At the DFT-HSE06 level, Ca₂MgRu₂ (Immm) shows an E_form of 0.01 eV/atom.
According to DD-RSH-CAM, SbNS₂Cl₆ (Immm) (at 8 GPa) has a theoretical band gap of 2.63 eV.
According to HSEsol, In₄SnS₄ (Pa3̄) (on the lattice of In4SnSe4) has a theoretical direct band gap of 1.698 eV and a hole conductivity effective mass (directional harmonic mean) of 0.520 m_0.
According to rev-vdW-DF2, Se₂S (C2) (remark: doubtful: it relaxed to a cell whose proportions differ from the given one's by over 8%) has a conduction-band effective mass of 0.21 m_0.
According to DFT-r2SCAN, CoSn₂ (I4/mcm) (-2.25% uniaxial strain along [001], other dimensions held) has a DOS within ~0.2 eV of EF of 0.413 states/eV per atom, an E(ε) − E(0) of 6.290 meV atom⁻¹ and a uniaxial tensile stress (negative in compression) of -5.199 GPa.
According to r2SCAN+SOC, Ti₂Cu₂WRu₃ (P4mm) has an E_form of -0.11 eV/atom.
At the BEEF-vdW level, TiVPtS6 (Cm) (-3% biaxial strain in the (010) plane, other dimensions held) shows a theoretical band gap of 0.00 eV.
According to DFT-r2SCAN, UPt₂In (I4/mmm) (+2% biaxial strain in the (001) plane) has a cell volume per atom of 20.3 Å^3/atom.